Calculated properties

H_i near the SiO<sub>2</sub>/4H-SiC(1-100) interface, located 1.7 Å inside the amorphous SiO<sub>2</sub> layer from interface 1, coordinated by 1 O at charge +1 and by 1 O at charge -1, Fermi level set to the 4H-SiC VBM, chemical potential from the H<sub>2</sub> molecule
functional: HSE06
remark: one site in one model; its rebonding leaves an atom further out short of a bond; involves a charge that breaks a bond of the interface's own; the H stays a proton, with its electrons on the stack's own atoms; not checked against measurements
E<sub>f</sub> (q = 0): 0.10 eV
E<sub>f</sub> (q = -1): 2.06 eV

Cp adsorbed on Pt(111)
functional: rev-vdW-DF2
remark: this method missed its lab check
formation energy relative to CH<sub>4</sub>(g) and H<sub>2</sub>(g): 3.92 eV

a Si vacancy near the interface of Si3N4 on Si(111), 0.7 Å into the Si from interface 1, at a site bonded to 1 N + 3 Si, Fermi level at the VBM of Si, against Si
functional: r2SCAN
remark: one site in one model; a nearby site is lower; a lower state of another sort isn't counted; not checked against measurements
E<sub>f</sub> (q = 0): 3.73 eV
E<sub>f</sub> (q = -1): 4.31 eV

CH3CH2CH2CH2 adsorbed on Ir(100)
functional: optB88-vdW//rev-vdW-DF2
remark: the same calculation in rev-vdW-DF2 missed its lab check
formation energy relative to CH<sub>4</sub>(g) and H<sub>2</sub>(g): 1.61 eV

O interstitial close to the Si(001)/Si<sub>4</sub>O<sub>5</sub>N<sub>2</sub> interface, 0.6 Å into the Si from interface 1, bonded to 2 Si at charge 0, Fermi level at the VBM of Si, against O2 molecules
functional: r2SCAN
remark: one site in one model; not checked against measurements
E<sub>f</sub> (q = 0): -4.74 eV

NH<sub>2</sub>NH* on Cl-precovered Rh(211), 5.6 Cl nm⁻², slab area 1.07 × 10⁻¹⁴ cm² per cell
functional: RPBE//rev-vdW-DF2
remark: the same calculation in rev-vdW-DF2 missed its lab check on clean surfaces
formation energy relative to NH<sub>3</sub>(g) and H<sub>2</sub>(g): 1.75 eV
E<sub>ads</sub> − E<sub>ads</sub>(clean surface), positive if weaker: 0.45 eV

interstitial O near the interface of SiO<sub>2</sub> on Si<sub>0.5</sub>Ge<sub>0.5</sub>(001) strained to Si, 2.4 Å into the amorphous SiO2 from interface 1, bonded to 2 Si at charge 0, bonded to 2 Si at charge -2, Fermi level at the VBM of Si0.5Ge0.5, against O2 molecules
functional: r2SCAN
remark: one site in one model; includes a wider rearrangement of the stack; not converged with the cell's size; its depth differs with its charge; not checked against measurements
E<sub>f</sub> (q = -2): -0.92 eV

interstitial H near the pseudomorphic Al<sub>0.5</sub>Ga<sub>0.5</sub>N/GaN(0001) interface, 6.3 Å into the Al0.5Ga0.5N from interface 1, the Ga face, (0001), of GaN against Al0.5Ga0.5N, bonded to 1 Ga + 1 N at charge +1, bonded to 2 Al + 1 Ga at charge -1, Fermi level at the VBM of GaN, against H2 molecules
functional: HISS
remark: one site in one model; not checked against measurements
E<sub>f</sub> (q = +1): -1.18 eV

O vacancy near the a-Al<sub>2</sub>O<sub>3</sub>/SnO(001) interface, in a-Al<sub>2</sub>O<sub>3</sub>, 0.8 Å from interface 2, site bonded to 2 Al, E<sub>F</sub> at the SnO VBM, referenced to molecular O<sub>2</sub>
functional: HSE06+D3(BJ)
remark: one site in one model; not checked against measurements
E<sub>f</sub> (q = +1): 6.24 eV
E<sub>f</sub> (q = 0): 5.86 eV

NH2 adsorbed on Mo(110) precovered with 1.1 PhMe per nm², 1.75 nm² cell
functional: rev-vdW-DF2
remark: this method missed its lab check on clean surfaces
formation energy relative to NH<sub>3</sub>(g) and H<sub>2</sub>(g): -1.16 eV

Al(C<sub>2</sub>H<sub>5</sub>)(acac) adsorbed on Al-terminated Ni<sub>2</sub>Al<sub>3</sub>(10-11), acac: acetylacetonate
functional: r2SCAN+rVV10//rev-vdW-DF2
remark: the same calculation in rev-vdW-DF2 missed its lab check
E<sub>f</sub> (vs. Al(s), CH<sub>4</sub>(g), H<sub>2</sub>O(g), H<sub>2</sub>(g)): 3.20 eV

CH on the Al-terminated (110) surface of D0₂₃ ZrAl<sub>3</sub>
functional: r2SCAN+rVV10//rev-vdW-DF2
remark: the same calculation in rev-vdW-DF2 missed its lab check
formation energy relative to CH<sub>4</sub>(g) and H<sub>2</sub>(g): 1.07 eV

CH<sub>2</sub>OH* on O-precovered Ru(0001), 11.8 O nm⁻², slab area 1.02 × 10⁻¹⁴ cm² per cell
functional: rev-vdW-DF2
remark: this method missed its lab check on clean surfaces
formation energy w.r.t. CH<sub>4</sub>(g) + H<sub>2</sub>O(g) + H<sub>2</sub>(g): 1.24 eV
E<sub>ads</sub> − E<sub>ads</sub>(clean surface), positive if weaker: 0.46 eV

SiHF<sub>2</sub> on Si-terminated HfSi(210) (b < c < a setting)
functional: r2SCAN+rVV10//rev-vdW-DF2
remark: the same calculation in rev-vdW-DF2 missed its lab check
formation energy w.r.t. HF(g) + SiH<sub>4</sub>(g) + H<sub>2</sub>(g): -3.47 eV

N substituting for O near the a-Al<sub>2</sub>O<sub>3</sub>/a-In<sub>3</sub>GaZn<sub>2</sub>O<sub>8</sub> interface, 5.3 Å into the amorphous Al2O3 from interface 1, at a site bonded to 4 Al, Fermi level at the VBM of amorphous In3GaZn2O8, against N2 molecules and O2 molecules
functional: HSE06
remark: one site in one model; not checked against measurements
E<sub>f</sub> (q = +1): 3.70 eV
E<sub>f</sub> (q = 0): 5.18 eV
E<sub>f</sub> (q = -1): 7.19 eV

In substituting for Al near the a-Al<sub>2</sub>O<sub>3</sub>/a-InGaZnO<sub>4</sub> interface, 1.4 Å into the amorphous Al2O3 from interface 2, at a site bonded to 4 O, Fermi level at the VBM of amorphous InGaZnO4, against tetragonal In and fcc Al
functional: HSE06
remark: one site in one model; a hybrid's energy for a metal is a doubtful reference; not checked against measurements
E<sub>f</sub> (q = 0): 4.46 eV

Cl on O's site in amorphous Ga-Zn oxide (Ga:Zn = 5:1), at an O site originally bonded to Ga at 1.81 Å, Ga at 1.92 Å, Zn at 2.02 Å, Fermi level at the conduction band minimum, against ½Cl2 and ½O2
functional: HISS
remark: a learned potential made the glass; not checked against measurements; one site in one model; the ion has left its site, so it's more like an interstitial near a neutral vacancy; includes a lasting rearrangement of the glass
E<sub>f</sub> (q = -1): 3.06 eV

atomic C on the (110) facet of CoAl terminated by both Al and Co, precovered with 6.6 AlCl per square nanometre, slab area 0.91 × 10⁻¹⁴ cm² per cell
functional: r2SCAN+rVV10//rev-vdW-DF2
remark: the same calculation in rev-vdW-DF2 missed its lab check on clean surfaces; the slab's lower magnetic state isn't used
formation energy relative to CH<sub>4</sub>(g) and H<sub>2</sub>(g): 1.81 eV
E<sub>ads</sub> − E<sub>ads</sub>(clean surface), positive if weaker: 0.31 eV

near-interfacial C_i defect in an a-Al<sub>2</sub>O<sub>3</sub>/a-InGaZn<sub>4</sub>O<sub>7</sub> stack, 0.1 Å into the amorphous Al2O3 from interface 2, bonded to 2 O + 1 Zn at charge +3, bonded to 1 Ga + 1 O + 1 Zn at charge 0, Fermi level at the VBM of amorphous InGaZn4O7, against graphite
functional: HSE06
remark: one site in one model; includes a wider rearrangement of the stack; the defect moves or rebonds away from this site; not checked against measurements
E<sub>f</sub> (q = +3): -3.90 eV
E<sub>f</sub> (q = +2): -3.35 eV

Ru(acac)2(CO) adsorbed on Al/Ru-terminated RuAl(110), acac: acetylacetonate
functional: rev-vdW-DF2
remark: this method missed its lab check
E<sub>f</sub> (vs. Ru(s), CH<sub>4</sub>(g), H<sub>2</sub>O(g), H<sub>2</sub>(g)): 9.39 eV

Ge on Si's site near the interface of pseudomorphic Si0.75Ge0.25 on Si(001), 7.5 Å into the Si from interface 1, at a site bonded to 4 Si, Fermi level at the VBM of Si0.75Ge0.25, against Ge and Si
functional: HSE06
remark: one site in one model; not checked against measurements
E<sub>f</sub> (q = 0): 0.04 eV

atomic Pt adsorbed on Si-terminated PtSi(011) (axes b < a < c) precovered with 10.1 Si per nm², 1.58 nm² cell
functional: rev-vdW-DF2
remark: this method missed its lab check on clean surfaces; the surface itself rearranges
formation energy relative to Pt(s): -1.08 eV
E<sub>ads</sub> − E<sub>ads</sub>(clean surface), positive if weaker: -1.58 eV

CH<sub>3</sub>C(CH<sub>2</sub>)CH<sub>2</sub> on η2-CuAl(001) with mixed Al/Cu termination (cell axes ordered b < c < a)
functional: r2SCAN+rVV10//rev-vdW-DF2
remark: the same calculation in rev-vdW-DF2 missed its lab check
formation energy relative to CH<sub>4</sub>(g) and H<sub>2</sub>(g): 2.67 eV

adsorbed SiHI<sub>2</sub> on tetragonal WSi<sub>2</sub>(112) (Si termination, Si precoverage 14.5 nm⁻²), slab area 1.24 × 10⁻¹⁴ cm² per cell
functional: RPBE//rev-vdW-DF2
remark: the same calculation in rev-vdW-DF2 missed its lab check on clean surfaces; an adsorbed state may be short-lived; the search may have missed a lower arrangement of the layer
formation energy w.r.t. HI(g) + SiH<sub>4</sub>(g) + H<sub>2</sub>(g): -1.72 eV
E<sub>ads</sub> − E<sub>ads</sub>(clean surface), positive if weaker: 0.08 eV